Calculated properties

DFT-LDA predicts that orthorhombic CoTi5 (Cmmm, #65) has a DOS within ~0.2 eV of EF of 1.384 states/eV per atom.
r2SCAN+SOC gives Rh3Zn2Sb (P-3m1) a DOS within ~0.2 eV of EF of 0.526 states/eV per atom.
HISS+SOC gives V4GaGe (P4/mmm) a DOS within ~0.2 eV of EF of 0.346 states/eV per atom.
GGA-PBEsol gives tetragonal CuVN (P4/nmm, #129) (at 12 gigapascals) a DOS within ~0.2 eV of EF of 0.506 states/eV per atom.
GGA-PBEsol predicts that orthorhombic PtRhHf (Imm2, #44) has a DOS within ~0.2 eV of EF of 0.917 states/eV per atom, a mean Fermi velocity ⟨vF⟩ of 2.963 10⁵ m/s, a Voigt–Reuss–Hill shear modulus of 64.30 GPa, a Hill-averaged Young's modulus of 175.1 GPa, a Drude ħω_p (rms average over x, y and z) of 4.415 eV and a (ρλ)_avg over directions of 11.50 10⁻¹⁶ Ω m².
GGA-PBEsol predicts that L21 SnFe2Ti has a DOS within ~0.2 eV of EF of 0.261 states/eV per atom and a mean Fermi velocity ⟨vF⟩ of 1.556 10⁵ m/s.
GGA-PBEsol gives tetragonal CuLaSc2 (P4mm, #99) (remark: doubtful: two programs disagree under PBEsol) a DOS within ~0.2 eV of EF of 1.313 states/eV per atom and a highest spin moment of any atom of 0.468 Bohr magnetons.
r²SCAN predicts that trigonal GaZn6Y2 (P-3m1, #164) has a DOS within ~0.2 eV of EF of 0.529 states/eV per atom.